DFT results

1. aqueous half-reaction [MoO2F4]²⁻ + e⁻ ⇌ [MoO2F4]³⁻: PBE0-D3(BJ)/SMD//B3LYP-D4 with no outer waters and a literature proton hydration energy (remark: the same calculation in ωB97M-V/SMD missed its lab check; the method's mean absolute error on like measurements is 0.38 V) standard-state reduction potential referenced to SHE -1.28 V
2. otherwise H-covered Si(001)-2×1, with one C atom just under the site, reaction SiH2Cl2(g) → SiH2Cl* + Cl* (dissociative adsorption) at the two atoms of one dimer (bare Si and bare Si), 2.36 nm² cell: r2SCAN+rVV10 bond distance of the new Si-Si bond in the product state 2.33 Å, Cl–Si distance for the bond formed in the reaction, in the product 2.09 Å
3. a-TiO2 (4.1 OH/nm²), tricarbonyl(trimethylenemethane)ruthenium adsorbed on a full inhibitor layer of bis(dimethylamino)dimethylsilane (bound by SiMe2(NMe2)2 + H* → SiC4H12N* + C2H7N; 2.0 per nm²), 1.46 nm² surface unit cell: r2SCAN+rVV10 (remark: not checked against measurements; one patch of a glass that a learned potential made) adsorption energy of the intact molecule, negative when bound -0.62 eV
4. tetragonal LuNi4As2 [P42/mnm, No. 136], DFT-r2SCAN optimised crystal structure: r2SCAN + Boltzmann transport with a constant mean free path (remark: this method missed its lab check; the mean Hall coefficient's sign depends on the scattering that is assumed; the bands' parts of the mean Hall coefficient nearly cancel, so unequal scattering could change even its sign; so anisotropic that a polycrystal's value can lie far from the mean) initial slope dρ_H/dB of the ordinary Hall resistivity for B ∥ a at 295 K (negative if electron-like) -2.51 ×10⁻¹⁰ m³/C, ordinary weak-field Hall coefficient at 295 K with the field along the c axis (negative for electron-like carriers) -0.437 ×10⁻¹⁰ m³/C, orientation-averaged normal Hall coefficient at 295 K (low field, negative for n-type conduction) -1.82 ×10⁻¹⁰ m³/C